{"compound": "AuCuInSn3", "space_group": "P3m1", "method": "optPBE-vdW", "DOS near EF (about ±0.4 eV) [states/eV per atom]": 0.385}
{"compound": "Nb5Si3", "space_group": "Fmmm", "system": "Pd substituting for Si (9-fold site), 1 in 12", "method": "HSE12s", "DOS near EF (about ±0.4 eV) [states/eV per atom]": 0.292}
{"compound": "Mg3Ru3Ga2B", "space_group": "P-62m", "system": "neutral Mg-on-Ru antisite, 27-atom host supercell", "method": "rMS-RPBEl", "DOS near EF (about ±0.4 eV) [states/eV per atom]": 0.365}
{"compound": "CaNi3Si2", "space_group": "P6/mmm", "system": "Sr substituting for Ca, 1 in 6", "method": "r2SCAN+rVV10", "DOS near EF (about ±0.4 eV) [states/eV per atom]": 0.524}
{"compound": "Mg3Y3PtAgAl", "space_group": "P-6", "method": "HSEsol", "DOS near EF (about ±0.4 eV) [states/eV per atom]": 0.495}
{"compound": "fcc plutonium dihydride", "system": "neutral C in an interstitial position, 24-atom host supercell", "method": "DFT-HSE06", "remark": "not the ground state", "DOS near EF (about ±0.4 eV) [states/eV per atom]": 0.493, "spin polarisation of the electronic states near the Fermi level [%]": 83.47, "cell spin magnetic moment [Bohr magnetons]": 42.83, "largest on-site spin moment [Bohr magnetons]": 4.271}
{"compound": "HfZrMoRh", "space_group": "P4mm", "method": "DFT-PBEsol", "DOS near EF (about ±0.4 eV) [states/eV per atom]": 0.775}
{"compound": "Ba2AgZn3Sb4", "space_group": "C222", "system": "Ge-for-Sb substitution (site 1 of 3), site fraction 1/12", "method": "v2-sregTM", "remark": "doubtful", "DOS near EF (about ±0.4 eV) [states/eV per atom]": 0.228}
{"compound": "TiVB2", "space_group": "Pm", "method": "MS-PBEl", "DOS near EF (about ±0.4 eV) [states/eV per atom]": 0.431}
{"compound": "Y8CP3S4", "space_group": "R-3m", "system": "Cl substituting for S (site 1 of 2), 1 in 8", "method": "DFT-r2SCAN", "DOS near EF (about ±0.4 eV) [states/eV per atom]": 0.293}
{"compound": "VFeSb", "space_group": "P63/mmc", "method": "DFT-r2SCAN", "DOS near EF (about ±0.4 eV) [states/eV per atom]": 1.140, "spin polarisation of the electronic states near the Fermi level [%]": -0.70, "largest on-site spin moment [Bohr magnetons]": 2.160}
{"compound": "α-MoB2", "space_group": "P6/mmm", "system": "Al substituting for Mo, 1 in 8", "method": "DFT (LDA)", "DOS near EF (about ±0.4 eV) [states/eV per atom]": 0.430}
{"compound": "BaScB2O6", "space_group": "R-3", "method": "DFT-PBEsol", "DOS near EF (about ±0.4 eV) [states/eV per atom]": 0.476}
{"compound": "FePtPd2Ni12", "space_group": "Pmm2", "system": "neutral Ni vacancy (site 5 of 8), 32-atom cell", "method": "DFT-r2SCAN", "DOS near EF (about ±0.4 eV) [states/eV per atom]": 1.118, "spin polarisation of the electronic states near the Fermi level [%]": -73.30, "largest on-site spin moment [Bohr magnetons]": 3.243}
{"compound": "D03 V3Al", "system": "neutral Al vacancy, 32-atom host supercell", "method": "DFT-PBEsol", "remark": "doubtful: the average over energy may be far from the value at the Fermi level itself, and can even change the other way", "DOS near EF (about ±0.4 eV) [states/eV per atom]": 1.148}
{"compound": "Sc3C2", "space_group": "P-3m1", "method": "rMS-RPBEl", "DOS near EF (about ±0.4 eV) [states/eV per atom]": 0.401}
{"compound": "Cr5Mn", "space_group": "Cmmm", "method": "revTPSS", "DOS near EF (about ±0.4 eV) [states/eV per atom]": 1.050}
{"compound": "Y2ScTe2", "space_group": "P4/mbm", "method": "DFT (LDA)", "DOS near EF (about ±0.4 eV) [states/eV per atom]": 1.009}
{"compound": "Sr6AgIn", "space_group": "C2/m", "system": "neutral H in an interstitial position, 32-atom host supercell", "method": "MS0", "DOS near EF (about ±0.4 eV) [states/eV per atom]": 0.879}
{"compound": "Y4RhAl", "space_group": "F-43m", "method": "DFT (LDA)", "DOS near EF (about ±0.4 eV) [states/eV per atom]": 0.897}
{"compound": "Ca4CuGa", "space_group": "I422", "method": "DFT (LDA)", "DOS near EF (about ±0.4 eV) [states/eV per atom]": 0.925}
{"compound": "La4Pt3Au", "space_group": "Pmm2", "system": "neutral Au self-interstitial, 32-atom host supercell", "method": "DFT-r2SCAN", "DOS near EF (about ±0.4 eV) [states/eV per atom]": 0.695}
{"compound": "BaSr2Mg", "space_group": "C2/m", "system": "Cd-for-Mg substitution, site fraction 1/8", "method": "DFT-HSE06", "DOS near EF (about ±0.4 eV) [states/eV per atom]": 0.915}
{"compound": "CoNi3B2", "space_group": "Fmm2", "method": "DFT (LDA)", "DOS near EF (about ±0.4 eV) [states/eV per atom]": 0.761, "spin polarisation of the electronic states near the Fermi level [%]": -19.49, "largest on-site spin moment [Bohr magnetons]": 0.694}